First-principles data

## the gas-phase abstraction W(CH3)6 + H → W(CH2)(CH3)5 + H2
ωB97M-V//ωB97X-D3(BJ) results
remark: this method missed its lab check on transition metals' reaction enthalpies; a species has a lower, rearranged form
ΔrH(298 K): -25.8 kJ/mol
reaction free energy ΔG at 100 °C and 1 bar: -40.7 kJ/mol
reaction free energy ΔG at 200 °C and 1 bar: -44.6 kJ/mol
reaction free energy ΔG at 300 °C and 1 bar: -48.4 kJ/mol
reaction free energy ΔG at 400 °C and 1 bar: -52.3 kJ/mol

## clean wz-ZnO(10-10) surface, I atom (bonded to 2 Zn of the surface) of reacted SiH2I2 (split into H2ISi (on O and Zn) and I (on Zn)), adsorption density 0.75 nm⁻²
PBEsol ΔSCF on r²SCAN+rVV10 geometries results
remark: not checked against measurements; other products may be lower
EB(I 3d5/2) − EB(I 3d5/2, I bonded to Si in SiH2I2 gas): -1.66 eV

## Pca2_1 HfO2 (111) slab in vacuum (6 cation layers), polarization along c, 1 OH⁻ added on the face P points toward and 1 H⁺ on the face it points away from, 2 Al replacing Hf with 1 O vacancy per 45 Å² cell, dopants in the first cation layer of the face P points away from
PBEsol on r²SCAN+rVV10 geometries results
remark: not checked against measurements; includes a lasting rearrangement of the host; sensitive to the arrangement of H
E_vac offset change vs. undoped film (P+ face minus P− face): -0.91 eV

## amorphous Ga-Zn oxide (Ga:Zn = 1:2), O atom (bonded to 2 Ga and 1 Zn; 1.77 Å from the defect) at interstitial H (charge -1; as a hydroxyl; nearest metals Zn at 2.4 Å, Ga at 2.6 Å, Zn at 2.6 Å, Ga at 2.6 Å and Zn at 3.0 Å)
LAK on r²SCAN geometries results
remark: such values missed their lab check; a learned potential made the glass; metals trap two of the electrons, and in HSE06 such forms are almost never as stable as charge +1
¹⁷O NMR quadrupolar coupling parameter C_Q: 4.01 MHz

## CuAu-I ordered InGaAs2 [P-4m2], rhodium dopant on a gallium site, spin-polarized, total moment 1 μB at charge state +1 and 2 μB at charge state 0
HSE06 hybrid DFT results
remark: the spin is unsure
mass-weighted displacement ΔQ between charge states +1 and 0: 2.81 amu^½ Å
largest shift in atomic position between the relaxed +1 and 0 charge states: 0.12 Å

## hydroxylated m-HfO2(-111) with terminal and bridging OH coverages of 2.3 and 2.3 nm⁻², O atom (in H3OSi; bonded to H and Si, and to Hf of the surface) of the adsorbed product of the step O-SiH2(NHtBu)* + H2O → O-SiH2(OH)* + tBuNH2 (earlier: SiH2(NHtBu)2 binds at O-H and loses NHtBu as tBuNH2), adsorption density 0.76 nm⁻²
r²SCAN ΔSCF on r²SCAN+rVV10 geometries results
remark: not checked against measurements; the product may have lower forms
O 1s CLS relative to O coordinated to 2 H in an isolated H2O molecule: -1.97 eV
initial-state component of the O 1s binding energy shift with respect to O coordinated by 2 H atoms in gaseous H2O: 0.85 eV
final-state effect on the O 1s core-electron binding energy shift from O bonded to 2 H in gaseous H2O: -2.82 eV

## the aqueous cleavage of the Si-H bond of Si(SiH3)F2-H (a cluster model of silicon) by acid hydrolysis with H3O⁺, 3 further explicit waters, etchant at 1 mol/L, associative path
LC-ωPBE-D3(BJ)/SMD//B3LYP-D4 results
remark: this method missed its lab check; probably too high, as the hydronium must stay beside the bond
free energy of the pre-reaction complex with respect to the isolated reactants at 25 °C: 35.5 kJ/mol
ΔG of the first intermediate (adduct) vs. separated reactants at 25 °C: 52.6 kJ/mol
G_rel of intermediate 2 (adduct, 25 °C, reference: reactants at infinite separation): 70.8 kJ/mol
G(TS3) − G(separated reactants), Si–H breaks, H transfers, 25 °C: 101.5 kJ/mol
ΔG of the product complex vs. separated reactants (25 °C): -46.9 kJ/mol

## H_i in a-In-Al-Zn-O (In:Al:Zn = 3:1:2), 154-atom model no. 1
HISS + transition-state theory with r²SCAN prefactors results
remark: a learned potential made the glass; the activation energy is too high, to judge by measurements on In-Ga-Zn oxides
Ea from an Arrhenius fit of the defect diffusivity over 100–400 °C, charge state +1: 1.42 eV
log10 of the pre-exponential factor of the diffusion coefficient in cm²/s, q = +1, from 100 to 400 °C: -0.8

## (2×1) Si0.5Ge0.5(100) with one chlorine atom chemisorbed on each atom of the surface dimers, etch step (*Si)2SiCl2 + HCl(g) → (*Si)SiCl3 + *SiH (HCl breaking the Si-Si back bond; once the site has reacted with 1 Cl2), target Si starting with two Si–Cl bonds (2.04, 2.06 Å) and two Si–Si bonds (2.33, 2.33 Å), 2.33 Å bond severed, in-plane cell area 1.22 nm²
transition-state theory on rev-vdW-DF2//r²SCAN+rVV10 results
remark: r2SCAN+rVV10 missed its lab check on barriers; includes the strain of a crowded layer; one random arrangement of the alloy
log10 of the elementary-step rate per free surface site in s⁻¹ from the gas at p = 1 Torr and T = 25 °C: -23.0
log10 of the elementary-step rate per free surface site in s⁻¹ from the gas at p = 1 Torr and T = 250 °C: -12.1
log10 of the elementary-step rate per free surface site in s⁻¹ from the gas at p = 1 Torr and T = 600 °C: -6.2
log₁₀ of the surface reaction rate constant k (s⁻¹) from the adsorbed state at 25 °C: -16.5
log₁₀ of the surface reaction rate constant k (s⁻¹) from the adsorbed state at 250 °C: -4.7

## Al(C2H5)3(ads) → Al(C2H5)2(ads) + C2H5(ads) on the Al-terminated (100) surface of RuAl at a CO precoverage of 7.4 nm⁻², supercell area of 1.07 nm²
optB88-vdW//rev-vdW-DF2 results
remark: the same calculation in rev-vdW-DF2 missed its lab check on clean surfaces' barriers; the layer rearranges into a lower form than its reference; the barrier may be too high, as the path starts above the reactants' lowest state; the surface itself rearranges; the layer rearranges into a higher form than its reference, and a lower one may exist; an earlier saddle may be higher
forward activation barrier from the adsorbed reactant: 0.79 eV

## V_Ga near the interface of SiO2 on polar Al0.25Ga0.75N surfaces, interface 2: N-polar Al0.25Ga0.75N(000-1) against SiO2, site 1.2 Å into Al0.25Ga0.75N with 4 N neighbours
r2SCAN meta-GGA results
remark: one site in one model; a metastable level in HSE06; the defect moves or rebonds away from this site; the same calculation in HSE06 missed its lab check
ε(-1/-2) − E_VBM, Al0.25Ga0.75N: 1.44 eV

## substitutional Co at the Al site of the Σ5 (210)[001] symmetric tilt grain boundary in CsCl-type NiAl, solute at the most compressed Al site of the GB, 1 atom per 0.73 nm²
r2SCAN meta-GGA results
remark: not checked against measurements
energy of the segregated solute minus that of the solute on a substitutional site in bulk NiAl: -0.11 eV

## interstitial Au in organosilicate glass (SiCOH) with a methyl-to-Si ratio of 1, Fermi level at the middle of the band gap
HSE06 on r²SCAN geometries results
remark: not checked against measurements; the glass is a bond-switching model
energetically favoured charge state: 0.00 e

## the reactant complex of the gas-phase protolysis Rh(EtCp)(CO)2 + HCOOH → Rh(HCOO)(CO)2 + EtCpH, singlet; EtCpH: 1-ethylcyclopentadiene
ωB97M-V//ωB97X-D3(BJ) results
remark: not checked against measurements
ΔH(298 K) relative to separated reactants: -29.8 kJ/mol

## TiN/o-ZrO2/TiN stack in short circuit ((001)-oriented Pca2_1 film, Ti-terminated (111) electrodes), 8 cation planes thick, rock-salt TiN strained to fit the film, abrupt single-domain model, polarization counted from cubic fluorite, with 1/2 O removed and 1/2 N added for each outermost cation at its top interface, polarized away from the top interface
RPBE on r²SCAN+rVV10 geometries results
remark: not checked against measurements; includes any change in the interface's reconstruction
energy change from the stoichiometric interface (relative to O2 and N2 at 0 K, uncorrected): 1.95 eV per O replaced

## CH3O on PF3/Ru(0001) at a precoverage of 2.9 PF3/nm², supercell area of 1.02 nm²
optB88-vdW//rev-vdW-DF2 results
remark: the same calculation in rev-vdW-DF2 missed its lab check on clean surfaces
formation energy (gas-phase references: CH4, H2O, H2): 0.20 eV
adsorption energy difference from the bare surface (positive if weaker): -0.07 eV